| formula | symmetry | system | theory | calculated energy gap [eV] |
|---|---|---|---|---|
| GaB2N2P | I-4m2 | at 3 GPa | HSE06 hybrid DFT | 1.90 |